Relaxed structures from a DFT study of interstitial H near the interface of amorphous Al2O3 on SnO(001)

They can include metastable forms and reference structures, such as a clean host or a free molecule. Learned potentials proposed many of the starting structures, and made any amorphous part.

A periodic cell (Al50HO123Sn48, charge +1), relaxed in r2SCAN+rVV10:
222
Lattice="10.7281 0 0 0 10.7281 0 0 0 28.4067" pbc="T T T"
Sn 10.001 4.74 1.646
Sn 7.189 7.384 1.647
Sn 1.806 2.032 1.723
Sn 7.139 1.972 1.673
Sn 4.573 4.625 1.669
Sn 9.747 10.127 1.67
Sn 1.854 7.445 1.862
Sn 4.33 10 1.885
O 8.602 3.375 2.696
O 5.707 0.592 2.841
O 0.358 0.746 2.84
O 3.264 6.032 2.8
O 5.953 5.959 2.812
O 8.637 6.064 2.774
O 5.749 8.638 2.839
O 0.384 8.807 2.829
O 8.379 0.715 2.946
O 3.238 3.342 2.902
O 5.917 3.273 2.92
O 0.545 3.428 2.929
O 0.6 6.117 2.921
O 8.441 8.746 2.866
O 3.019 0.668 2.987
O 3.065 8.684 3.151
Sn 7.299 4.668 3.935
Sn 9.82 2.076 3.987
Sn 1.911 4.699 4.034
Sn 4.566 7.272 4.047
Sn 9.841 7.416 3.986
Sn 7.103 10.039 4.018
Sn 4.498 1.997 4.056
Sn 1.649 10.115 4.095
Sn 1.835 1.938 6.511
Sn 7.199 1.926 6.507
Sn 4.622 4.591 6.506
Sn 9.982 4.627 6.498
Sn 1.886 7.303 6.506
Sn 7.252 7.293 6.502
Sn 4.467 9.958 6.512
Sn 9.824 9.989 6.509
O 0.435 0.6 7.641
O 5.795 0.564 7.638
O 3.25 3.257 7.628
O 8.616 3.276 7.603
O 3.292 5.941 7.626
O 8.654 5.96 7.639
O 0.47 8.65 7.615
O 5.841 8.616 7.626
O 3.111 0.578 7.679
O 8.473 0.598 7.702
O 5.932 3.249 7.727
O 0.561 3.284 7.71
O 5.978 5.931 7.675
O 0.617 5.966 7.687
O 3.164 8.618 7.73
O 8.526 8.635 7.711
Sn 4.522 1.907 8.801
Sn 9.883 1.934 8.794
Sn 1.942 4.609 8.791
Sn 7.31 4.601 8.794
Sn 4.576 7.268 8.793
Sn 9.938 7.295 8.796
Sn 1.788 9.969 8.798
Sn 7.153 9.964 8.803
Sn 1.876 1.829 11.249
Sn 1.998 7.186 11.228
Sn 7.225 1.854 11.324
Sn 4.707 4.518 11.258
Sn 10.023 4.457 11.257
Sn 7.278 7.235 11.284
Sn 4.535 9.911 11.29
Sn 9.84 9.922 11.288
O 3.309 3.159 12.302
O 0.458 0.468 12.438
O 8.657 3.179 12.421
O 0.697 5.839 12.414
O 3.372 5.856 12.377
O 8.73 5.861 12.379
O 0.528 8.524 12.363
O 5.908 8.58 12.424
O 3.127 0.497 12.453
O 5.819 0.524 12.472
O 8.49 0.487 12.493
O 0.612 3.147 12.49
O 5.973 3.216 12.544
O 6.053 5.892 12.472
O 3.219 8.537 12.464
O 8.599 8.523 12.565
Sn 10.021 7.16 13.39
Sn 2.04 4.465 13.527
Sn 1.825 9.888 13.522
Sn 4.533 1.869 13.632
Sn 9.93 1.851 13.642
Sn 7.356 4.532 13.627
Sn 4.627 7.191 13.59
Sn 7.177 9.908 13.642
O 10.578 4.661 15.653
H 2.629 9.245 15.728
Al 10.518 6.638 15.971
O 1.673 6.287 16.219
O 3.171 8.848 16.455
Al 1.378 4.564 16.648
O 10.717 8.256 16.621
O 8.92 6.084 16.899
Al 9.516 4.421 17.052
Al 2.551 7.382 17.242
O 8.882 0.064 17.338
O 3.487 0.905 17.314
O 0.593 1.77 17.282
O 2.645 3.674 17.305
O 8.643 2.972 17.523
Al 9.806 9.267 17.637
Al 3.897 10.045 17.618
Al 2.264 2.046 17.748
O 5.822 3.971 17.701
Al 9.738 1.544 17.859
O 8.2 8.559 18.013
O 5.594 9.472 18
O 0.205 4.74 18.106
Al 7.321 10.243 18.196
Al 7.015 2.916 18.347
Al 8.255 6.845 18.337
O 4.016 7.032 18.311
O 6.67 1.218 18.713
O 1.619 7.142 18.737
O 6.576 6.588 18.752
Al 5.463 7.937 18.916
O 2.859 9.584 19.007
Al 5.841 4.988 19.087
O 10.614 9.431 19.245
Al 0.387 5.933 19.411
O 9.572 1.276 19.584
O 2.241 1.865 19.637
O 9.339 6.245 19.601
Al 3.15 6.21 19.702
O 7.152 4.022 19.827
Al 1.437 8.613 19.92
O 7.635 10.136 19.998
Al 2.863 0.247 20.121
O 1.847 5.037 20.204
O 4.555 5.267 20.311
Al 6.386 0.775 20.488
Al 9.461 10.08 20.478
O 4.5 0.573 20.703
Al 2.073 3.3 20.728
O 5.628 8.381 20.656
O 0.463 7.281 20.828
O 2.958 7.422 21.008
Al 9.961 2.028 21.073
O 1.797 9.947 21.175
O 6.217 2.298 21.421
Al 9.338 6.692 21.389
O 8.868 8.477 21.353
Al 7.159 9.006 21.547
O 0.583 3.023 21.565
Al 7.244 3.863 21.625
O 3.57 3.21 21.693
O 10.01 0.404 21.835
O 8.839 3.135 21.858
O 7.795 5.793 21.903
Al 4.421 7.941 21.912
Al 4.603 1.825 21.996
Al 1.403 6.401 22.106
O 6.775 10.673 22.126
Al 4.292 4.86 22.189
O 10.512 5.555 22.348
O 4.927 6.485 22.692
Al 2.028 9.418 22.834
O 2.59 5.277 22.883
Al 10.084 3.881 22.969
O 5.948 4.316 22.995
O 3.801 9.213 22.978
O 6.796 8.224 23.092
Al 6.658 6.329 23.154
O 1.435 7.793 23.276
Al 7.326 0.595 23.637
Al 10.447 0.559 23.558
O 4.316 1.093 23.563
O 10.47 2.28 23.923
O 1.302 10.592 23.875
O 7.222 2.262 24.117
O 8.89 10.663 24.131
O 9.05 4.375 24.353
Al 4.608 9.956 24.389
O 3.935 3.648 24.64
Al 2.601 4.804 24.625
Al 5.793 3.334 24.691
O 6.352 10.381 24.834
O 7.086 6.608 24.85
Al 6.866 8.42 24.916
Al 1.386 7.409 24.994
Al 3.67 1.808 25.123
O 1.002 4.284 25.161
O 5.069 8.377 25.257
Al 8.318 2.96 25.448
O 2.834 6.403 25.427
O 10.599 6.698 25.487
Al 0.431 2.525 25.587
O 2.035 1.822 25.733
Al 10.013 5.008 25.718
O 3.544 10.603 25.654
O 1.377 8.888 25.842
O 5.236 2.02 25.902
O 6.915 4.007 25.905
Al 9.036 10.575 25.927
Al 1.624 10.71 25.86
O 10.629 0.573 25.981
O 8.405 8.839 26.033
Al 4.259 7.187 26.319
Al 6.263 0.729 26.445
O 7.965 1.179 26.406
Al 7.001 5.689 26.363
O 9.796 3.301 26.457
Al 9.522 7.528 26.704
O 8.703 5.946 26.872
O 5.485 6.2 27
O 3.373 8.224 27.446
Al 3.832 9.977 27.44
Al 1.546 8.659 27.648
O 5.489 10.463 27.585
O 2.072 10.386 27.716
O 10.615 8.128 27.905

A periodic cell (Al50HO123Sn48, charge +1), relaxed in HSE06+D3(BJ):
222
Lattice="10.7281 0 0 0 10.7281 0 0 0 28.4067" pbc="T T T"
Sn 7.144 1.932 1.719
Sn 4.583 4.606 1.7
Sn 9.992 4.705 1.689
Sn 7.191 7.341 1.691
Sn 9.735 10.098 1.722
Sn 1.796 2.023 1.759
Sn 1.843 7.453 1.874
Sn 4.324 9.987 1.899
O 8.604 3.33 2.739
O 3.266 6.039 2.79
O 8.643 6.017 2.823
O 5.732 8.607 2.841
O 5.694 0.556 2.876
O 0.349 0.735 2.864
O 5.922 3.237 2.949
O 3.243 3.342 2.927
O 5.958 5.924 2.858
O 0.607 6.113 2.925
O 8.428 8.699 2.909
O 0.374 8.794 2.871
O 3.012 0.663 3.002
O 8.371 0.669 2.995
O 0.546 3.418 2.973
O 3.054 8.685 3.158
Sn 9.821 2.046 4.024
Sn 7.296 4.628 3.972
Sn 1.916 4.702 4.042
Sn 9.845 7.382 4.015
Sn 7.086 9.997 4.045
Sn 4.492 1.977 4.074
Sn 4.552 7.258 4.051
Sn 1.651 10.104 4.113
Sn 1.825 1.928 6.521
Sn 7.192 1.897 6.517
Sn 4.619 4.577 6.513
Sn 9.979 4.602 6.509
Sn 1.882 7.294 6.515
Sn 7.249 7.264 6.512
Sn 4.457 9.943 6.52
Sn 9.816 9.964 6.521
O 5.782 0.539 7.645
O 0.422 0.585 7.637
O 8.612 3.244 7.603
O 3.246 3.25 7.629
O 3.295 5.933 7.624
O 8.657 5.928 7.644
O 0.462 8.636 7.624
O 5.835 8.591 7.617
O 3.097 0.571 7.679
O 8.462 0.565 7.706
O 5.929 3.225 7.721
O 0.557 3.268 7.722
O 5.979 5.907 7.683
O 0.619 5.951 7.683
O 3.157 8.61 7.735
O 8.518 8.603 7.712
Sn 4.514 1.892 8.791
Sn 9.876 1.909 8.789
Sn 1.941 4.597 8.784
Sn 7.307 4.572 8.787
Sn 4.574 7.253 8.785
Sn 9.935 7.27 8.791
Sn 7.144 9.934 8.796
Sn 1.78 9.958 8.792
Sn 1.865 1.823 11.232
Sn 10.016 4.442 11.242
Sn 4.695 4.51 11.237
Sn 1.992 7.177 11.215
Sn 7.216 1.833 11.295
Sn 7.284 7.215 11.271
Sn 4.527 9.902 11.26
Sn 9.837 9.896 11.28
O 3.295 3.159 12.281
O 0.447 0.448 12.42
O 3.114 0.492 12.42
O 5.806 0.509 12.441
O 8.646 3.153 12.386
O 0.695 5.83 12.392
O 8.739 5.837 12.374
O 3.371 5.852 12.357
O 6.055 5.879 12.449
O 0.527 8.504 12.363
O 3.218 8.535 12.432
O 5.909 8.567 12.382
O 8.476 0.46 12.461
O 0.602 3.136 12.474
O 5.963 3.2 12.505
O 8.603 8.491 12.558
Sn 10.024 7.137 13.377
Sn 2.029 4.462 13.503
Sn 1.827 9.878 13.495
Sn 9.919 1.833 13.608
Sn 4.524 1.858 13.591
Sn 7.346 4.506 13.593
Sn 4.627 7.187 13.552
Sn 7.165 9.891 13.606
O 10.579 4.673 15.687
H 2.64 9.245 15.735
Al 10.509 6.643 15.978
O 1.675 6.305 16.236
O 3.173 8.857 16.464
O 10.688 8.261 16.626
Al 1.376 4.589 16.667
O 8.916 6.085 16.92
Al 9.53 4.434 17.092
O 3.474 0.906 17.33
O 0.582 1.763 17.311
O 2.63 3.664 17.282
Al 2.557 7.394 17.255
O 8.877 0.07 17.36
O 8.656 2.989 17.569
Al 3.896 10.053 17.631
O 5.835 3.98 17.723
Al 9.798 9.272 17.654
Al 2.252 2.049 17.753
Al 9.734 1.545 17.891
O 8.194 8.57 18.032
O 5.594 9.487 18.013
O 0.219 4.766 18.132
Al 7.323 10.255 18.222
O 4.021 7.049 18.322
Al 7.021 2.931 18.378
Al 8.258 6.858 18.351
O 6.678 1.231 18.736
O 6.578 6.601 18.761
O 1.63 7.164 18.75
Al 5.469 7.95 18.925
O 2.861 9.599 19.016
Al 5.844 5.004 19.098
O 10.614 9.441 19.253
Al 0.395 5.962 19.429
O 9.577 1.266 19.611
O 2.248 1.885 19.644
O 9.348 6.269 19.611
Al 3.154 6.239 19.717
O 7.142 4.04 19.849
Al 1.441 8.636 19.925
O 7.637 10.149 20.016
Al 2.869 0.268 20.122
O 1.856 5.064 20.217
O 4.553 5.285 20.31
Al 6.384 0.785 20.503
Al 9.468 10.098 20.488
O 4.501 0.598 20.706
Al 2.077 3.321 20.729
O 5.635 8.396 20.658
O 0.473 7.304 20.831
O 2.968 7.442 21.02
Al 9.971 2.026 21.094
O 1.809 9.964 21.173
O 6.223 2.305 21.433
Al 9.343 6.709 21.394
O 8.87 8.49 21.36
O 0.581 3.047 21.548
Al 7.166 9.023 21.546
Al 7.248 3.872 21.639
O 3.574 3.229 21.69
O 10.026 0.407 21.85
O 8.844 3.145 21.85
O 7.808 5.806 21.912
Al 4.435 7.956 21.916
Al 4.606 1.847 21.995
Al 1.417 6.416 22.098
O 6.767 10.682 22.129
Al 4.297 4.877 22.18
O 10.523 5.572 22.334
O 4.938 6.496 22.682
Al 2.039 9.425 22.825
Al 10.092 3.898 22.944
O 2.602 5.295 22.879
O 5.948 4.329 22.987
O 3.809 9.227 22.975
Al 6.663 6.349 23.142
O 6.791 8.24 23.083
O 1.449 7.803 23.269
Al 7.314 0.616 23.631
Al 10.452 0.567 23.579
O 4.323 1.111 23.556
O 10.485 2.297 23.892
O 1.312 10.598 23.86
O 7.223 2.281 24.109
O 8.876 10.684 24.11
O 9.062 4.387 24.33
Al 4.612 9.975 24.381
O 3.938 3.66 24.631
Al 2.613 4.822 24.615
Al 5.793 3.347 24.681
O 7.086 6.63 24.834
O 6.351 10.397 24.829
Al 6.865 8.436 24.902
Al 1.401 7.418 24.982
Al 3.673 1.822 25.11
O 1.014 4.301 25.144
O 5.074 8.4 25.253
Al 8.322 2.984 25.423
O 2.847 6.415 25.42
Al 0.442 2.551 25.547
O 10.613 6.708 25.462
O 3.548 10.624 25.639
O 2.034 1.832 25.71
Al 10.021 5.022 25.691
O 1.396 8.898 25.822
Al 1.628 10.72 25.831
O 10.623 0.572 25.916
O 5.237 2.04 25.89
O 6.921 4.029 25.883
Al 9.022 10.588 25.896
O 8.41 8.851 26.007
Al 7.008 5.709 26.341
Al 4.268 7.207 26.312
Al 6.258 0.747 26.435
O 7.961 1.186 26.397
O 9.805 3.312 26.424
Al 9.536 7.542 26.67
O 8.714 5.963 26.838
O 5.497 6.222 26.983
O 3.376 8.24 27.438
Al 3.827 9.994 27.422
Al 1.549 8.677 27.627
O 5.47 10.502 27.581
O 2.071 10.402 27.69
O 10.626 8.14 27.869

A periodic cell (Al50HO123Sn48, charge +1), relaxed in HSE06+D3(BJ):
222
Lattice="10.7281 0 0 0 10.7281 0 0 0 28.4067" pbc="T T T"
Sn 7.119 1.969 1.699
Sn 1.775 2.051 1.74
Sn 4.555 4.644 1.685
Sn 9.969 4.739 1.672
Sn 7.174 7.38 1.674
Sn 9.728 10.124 1.701
Sn 1.835 7.482 1.876
Sn 4.313 10.019 1.893
O 8.575 3.366 2.724
O 5.936 5.963 2.838
O 3.247 6.07 2.798
O 8.622 6.052 2.809
O 5.727 8.644 2.84
O 5.678 0.595 2.869
O 0.332 0.763 2.851
O 5.892 3.276 2.93
O 3.213 3.374 2.913
O 0.587 6.142 2.913
O 8.421 8.735 2.895
O 0.366 8.824 2.864
O 2.994 0.696 2.988
O 8.355 0.703 2.966
O 0.518 3.446 2.957
O 3.046 8.719 3.16
Sn 9.796 2.078 4.002
Sn 1.889 4.728 4.031
Sn 7.271 4.665 3.952
Sn 4.542 7.293 4.046
Sn 9.827 7.415 4
Sn 7.077 10.036 4.029
Sn 4.469 2.015 4.058
Sn 1.636 10.139 4.101
Sn 7.168 1.942 6.491
Sn 1.801 1.969 6.497
Sn 4.584 4.624 6.49
Sn 9.944 4.639 6.485
Sn 1.849 7.332 6.491
Sn 7.218 7.307 6.488
Sn 4.436 9.99 6.496
Sn 9.795 10.001 6.495
O 0.403 0.621 7.615
O 5.763 0.588 7.625
O 3.215 3.296 7.61
O 8.581 3.283 7.59
O 3.256 5.977 7.607
O 8.618 5.966 7.621
O 5.809 8.639 7.601
O 0.436 8.671 7.609
O 3.079 0.616 7.658
O 8.444 0.605 7.677
O 0.526 3.304 7.697
O 5.898 3.273 7.692
O 0.581 5.988 7.659
O 5.94 5.957 7.662
O 8.492 8.643 7.689
O 3.13 8.655 7.704
Sn 4.49 1.939 8.767
Sn 9.851 1.945 8.762
Sn 1.904 4.638 8.76
Sn 7.271 4.617 8.763
Sn 4.539 7.301 8.759
Sn 9.901 7.308 8.768
Sn 1.758 9.999 8.766
Sn 7.122 9.979 8.77
Sn 1.842 1.868 11.191
Sn 9.967 4.472 11.209
Sn 4.65 4.569 11.203
Sn 1.942 7.221 11.185
Sn 7.222 7.264 11.232
Sn 9.809 9.938 11.245
Sn 4.502 9.963 11.221
Sn 7.189 1.884 11.263
O 3.261 3.213 12.249
O 3.307 5.907 12.332
O 8.674 5.875 12.331
O 5.87 8.631 12.348
O 0.436 0.48 12.374
O 8.458 0.495 12.419
O 3.098 0.55 12.392
O 5.788 0.571 12.412
O 0.567 3.168 12.429
O 8.612 3.192 12.378
O 0.624 5.867 12.366
O 5.992 5.94 12.421
O 0.481 8.536 12.365
O 3.173 8.597 12.375
O 5.928 3.261 12.46
O 8.559 8.525 12.524
Sn 9.957 7.171 13.321
Sn 1.987 4.5 13.465
Sn 4.575 7.249 13.527
Sn 1.809 9.931 13.454
Sn 4.497 1.917 13.565
Sn 9.897 1.87 13.579
Sn 7.292 4.556 13.564
Sn 7.131 9.946 13.571
O 10.477 4.569 15.661
H 2.684 9.341 15.686
Al 10.376 6.514 15.878
O 1.495 6.266 16.112
O 3.007 8.848 16.471
Al 1.338 4.543 16.591
O 0.083 8.211 16.691
O 8.918 6.056 16.934
O 2.572 3.533 17.087
Al 9.513 4.383 17.13
Al 1.804 7.678 17.056
O 3.497 0.798 17.334
O 0.584 1.593 17.323
O 8.879 0.03 17.359
O 8.656 2.943 17.612
Al 2.259 1.952 17.698
O 5.846 3.977 17.743
Al 9.828 9.268 17.693
Al 3.893 9.93 17.658
Al 9.732 1.496 17.915
O 8.258 8.523 18.007
O 5.625 9.441 18.026
O 0.243 4.724 18.1
Al 7.323 10.22 18.231
Al 7.006 2.91 18.418
Al 8.304 6.826 18.396
O 4.14 7.021 18.439
O 1.62 7.155 18.721
O 6.691 1.2 18.758
O 6.665 6.583 18.858
Al 5.512 7.909 18.976
O 2.846 9.563 19.046
Al 5.84 5.018 19.115
O 10.648 9.405 19.271
Al 0.443 5.906 19.428
O 9.582 1.215 19.632
O 2.283 1.867 19.61
O 9.4 6.202 19.621
Al 3.211 6.235 19.671
O 7.137 4.017 19.87
Al 1.496 8.588 19.979
O 7.658 10.098 20.015
Al 2.882 0.25 20.121
O 1.904 5.03 20.165
O 4.565 5.228 20.358
Al 6.399 0.744 20.521
Al 9.491 10.064 20.506
O 4.514 0.564 20.722
Al 2.107 3.294 20.708
O 5.664 8.389 20.707
O 0.498 7.261 20.841
O 2.958 7.411 21.028
Al 9.988 1.995 21.103
O 1.83 9.95 21.202
Al 9.379 6.667 21.407
O 8.901 8.451 21.361
O 6.239 2.266 21.454
O 0.6 3.025 21.517
Al 7.195 8.985 21.57
O 3.575 3.187 21.713
Al 7.26 3.84 21.652
O 10.051 0.377 21.866
O 8.862 3.113 21.863
O 7.841 5.776 21.933
Al 4.438 7.923 21.92
Al 4.617 1.815 22.008
Al 1.451 6.399 22.113
O 6.812 10.652 22.139
Al 4.317 4.849 22.183
O 10.56 5.54 22.353
O 4.962 6.475 22.697
Al 2.065 9.409 22.85
O 2.625 5.271 22.89
Al 10.112 3.872 22.951
O 5.967 4.301 23.003
O 3.831 9.192 22.995
O 6.85 8.211 23.114
Al 6.689 6.326 23.156
O 1.467 7.785 23.286
Al 10.479 0.547 23.592
Al 7.34 0.593 23.644
O 4.347 1.077 23.572
O 10.532 2.28 23.892
O 1.336 10.577 23.885
O 7.248 2.256 24.129
O 8.904 10.67 24.128
O 9.088 4.357 24.345
Al 4.638 9.948 24.393
O 3.96 3.633 24.648
Al 2.638 4.798 24.626
Al 5.816 3.323 24.693
O 6.376 10.374 24.842
O 7.101 6.597 24.855
Al 6.894 8.407 24.921
Al 1.424 7.395 24.998
Al 3.696 1.797 25.122
O 1.042 4.281 25.169
O 5.103 8.377 25.274
Al 8.342 2.96 25.444
O 2.872 6.393 25.433
O 10.636 6.684 25.481
Al 0.469 2.529 25.558
O 2.06 1.809 25.728
Al 10.047 4.996 25.703
O 3.57 10.595 25.652
O 1.412 8.875 25.84
Al 1.649 10.699 25.845
O 10.646 0.557 25.934
O 5.259 2.014 25.904
O 6.941 4.002 25.903
Al 9.046 10.568 25.912
O 8.435 8.829 26.023
Al 4.292 7.183 26.328
Al 6.28 0.72 26.445
O 7.983 1.162 26.419
O 9.829 3.286 26.438
Al 7.027 5.682 26.36
Al 9.557 7.518 26.684
O 8.734 5.939 26.856
O 5.519 6.199 27.01
Al 3.848 9.971 27.427
O 3.397 8.217 27.454
Al 1.567 8.658 27.642
O 5.492 10.476 27.595
O 2.091 10.382 27.702
O 10.64 8.122 27.888

A periodic cell (Al50HO123Sn48, charge -1), relaxed in HSE06+D3(BJ):
222
Lattice="10.7281 0 0 0 10.7281 0 0 0 28.4067" pbc="T T T"
Sn 4.574 4.668 1.749
Sn 9.978 4.73 1.728
Sn 7.186 7.379 1.733
Sn 7.129 1.975 1.752
Sn 1.784 2.057 1.792
Sn 9.736 10.111 1.751
Sn 1.849 7.485 1.897
Sn 4.326 10.035 1.903
O 8.588 3.358 2.792
O 5.685 0.615 2.915
O 0.337 0.757 2.888
O 5.953 5.98 2.913
O 8.638 6.043 2.866
O 3.267 6.084 2.861
O 5.738 8.66 2.879
O 0.377 8.814 2.906
O 3.001 0.712 3.034
O 8.364 0.692 3.012
O 5.905 3.295 2.984
O 0.532 3.439 3.016
O 3.225 3.39 2.956
O 0.604 6.134 2.95
O 8.43 8.725 2.96
O 3.054 8.735 3.19
Sn 7.284 4.669 4.023
Sn 4.476 2.025 4.11
Sn 9.809 2.065 4.061
Sn 1.901 4.739 4.087
Sn 4.545 7.326 4.104
Sn 9.847 7.409 4.057
Sn 7.078 10.039 4.083
Sn 1.653 10.138 4.147
Sn 7.17 1.95 6.582
Sn 1.81 1.99 6.59
Sn 9.959 4.638 6.572
Sn 4.596 4.662 6.585
Sn 7.22 7.321 6.58
Sn 1.858 7.358 6.583
Sn 4.428 10.027 6.591
Sn 9.788 9.999 6.587
O 0.396 0.629 7.674
O 5.755 0.62 7.713
O 3.227 3.337 7.684
O 8.595 3.276 7.664
O 0.595 5.993 7.724
O 3.272 6.022 7.695
O 8.633 5.963 7.689
O 0.431 8.673 7.689
O 5.803 8.67 7.659
O 8.435 0.598 7.758
O 3.074 0.655 7.761
O 0.54 3.311 7.784
O 5.913 3.304 7.761
O 5.955 5.986 7.759
O 8.487 8.638 7.784
O 3.124 8.699 7.789
Sn 9.856 1.946 8.854
Sn 4.494 1.98 8.875
Sn 7.283 4.629 8.858
Sn 1.914 4.665 8.86
Sn 4.545 7.343 8.868
Sn 9.905 7.308 8.863
Sn 1.75 10.024 8.873
Sn 7.112 9.992 8.875
Sn 1.857 1.867 11.338
Sn 9.991 4.472 11.279
Sn 4.667 4.648 11.336
Sn 7.162 1.878 11.395
Sn 1.972 7.318 11.379
Sn 7.187 7.313 11.365
Sn 9.809 9.94 11.36
Sn 4.45 10.027 11.5
O 3.269 3.296 12.302
O 0.397 0.528 12.409
O 8.631 3.17 12.419
O 0.652 5.88 12.416
O 8.695 5.853 12.362
O 8.432 0.476 12.513
O 0.579 3.187 12.502
O 5.959 3.322 12.518
O 3.336 5.99 12.49
O 0.454 8.546 12.469
O 5.846 8.683 12.513
O 5.768 0.631 12.643
O 6.024 5.983 12.557
O 8.534 8.5 12.615
O 3.074 0.643 12.664
O 3.147 8.675 12.679
Sn 9.946 7.158 13.398
Sn 1.997 4.528 13.549
Sn 7.326 4.575 13.642
Sn 9.899 1.874 13.653
Sn 4.487 2.01 13.772
Sn 4.581 7.298 13.775
Sn 1.757 9.997 13.77
Sn 7.137 9.965 13.754
H 4.697 10.635 15.636
O 10.432 4.527 15.656
Al 10.377 6.487 15.931
O 1.475 6.182 16.109
O 3.06 8.693 16.383
Al 1.302 4.464 16.589
O 0.107 8.163 16.648
O 8.883 6.045 16.935
O 2.52 3.392 17.04
Al 1.88 7.652 16.974
Al 4.074 9.962 17.008
Al 9.462 4.376 17.128
O 8.865 0.009 17.267
O 0.47 1.619 17.3
O 8.568 2.959 17.572
O 5.771 4.064 17.64
Al 9.877 9.263 17.622
Al 2.096 1.919 17.834
O 3.203 0.527 17.869
Al 9.608 1.498 17.861
O 8.324 8.524 17.934
O 5.658 9.421 17.869
O 0.212 4.669 18.087
Al 7.314 10.142 18.128
Al 6.896 2.995 18.368
O 4.257 6.547 18.45
Al 8.217 6.853 18.385
O 6.697 1.239 18.669
O 1.672 7.046 18.657
O 6.585 6.772 18.869
Al 5.127 8.05 18.937
Al 5.66 5.226 18.951
O 3.331 9.072 19.136
O 10.723 9.4 19.183
Al 0.416 5.892 19.377
O 9.531 1.194 19.577
O 9.37 6.19 19.569
Al 3.109 0.101 19.682
O 2.213 1.857 19.666
Al 3.169 6.043 19.692
O 7.035 4.131 19.765
Al 1.659 8.476 19.898
O 7.642 10.08 19.922
O 1.818 4.944 20.188
Al 6.426 0.759 20.409
O 4.521 5.089 20.425
Al 9.513 10.028 20.401
O 4.58 0.551 20.582
O 5.592 8.389 20.692
Al 2.062 3.22 20.772
O 0.5 7.238 20.76
Al 9.939 1.98 21.037
O 2.937 7.255 21.034
O 1.932 9.914 20.994
Al 9.362 6.669 21.334
O 8.886 8.446 21.278
O 6.221 2.277 21.37
Al 7.202 3.877 21.515
Al 7.157 8.973 21.459
O 0.528 3.002 21.559
O 10.045 0.355 21.785
O 3.517 3.115 21.789
O 8.803 3.119 21.775
Al 4.598 1.751 21.89
O 7.829 5.776 21.883
Al 4.407 7.865 21.884
Al 1.438 6.372 22.046
O 6.836 10.657 22.055
Al 4.295 4.791 22.199
O 10.53 5.546 22.31
O 4.938 6.444 22.72
Al 2.06 9.433 22.672
Al 10.063 3.867 22.862
O 2.58 5.241 22.887
O 3.806 9.156 22.939
O 5.977 4.28 22.974
O 6.855 8.21 23.046
Al 6.681 6.324 23.098
O 1.45 7.807 23.19
Al 10.472 0.538 23.49
O 4.372 1.031 23.491
Al 7.358 0.574 23.561
O 1.328 10.566 23.774
O 10.455 2.257 23.881
O 7.27 2.225 24.088
O 8.918 10.647 24.072
O 9.101 4.36 24.301
Al 4.643 9.941 24.289
Al 5.839 3.311 24.617
O 3.969 3.632 24.61
Al 2.63 4.784 24.605
O 7.118 6.6 24.799
Al 6.906 8.406 24.843
O 6.39 10.357 24.772
Al 1.434 7.406 24.891
Al 3.71 1.789 25.018
O 1.055 4.254 25.191
O 5.114 8.38 25.226
Al 8.366 2.957 25.364
O 2.871 6.398 25.383
O 10.662 6.675 25.421
Al 0.458 2.499 25.515
O 2.066 1.785 25.618
O 3.576 10.574 25.565
Al 10.073 4.981 25.654
Al 1.658 10.687 25.735
O 5.266 1.992 25.824
O 6.955 3.989 25.845
O 1.417 8.872 25.767
Al 9.062 10.557 25.85
O 10.665 0.537 25.913
O 8.46 8.817 25.974
Al 7.044 5.674 26.291
Al 4.303 7.174 26.26
Al 6.287 0.697 26.364
O 7.99 1.123 26.39
O 9.824 3.272 26.401
Al 9.585 7.509 26.62
O 8.752 5.937 26.808
O 5.533 6.192 26.95
Al 3.856 9.961 27.31
O 3.405 8.207 27.404
O 5.48 10.489 27.544
Al 1.582 8.663 27.556
O 2.119 10.377 27.634
O 10.676 8.097 27.84
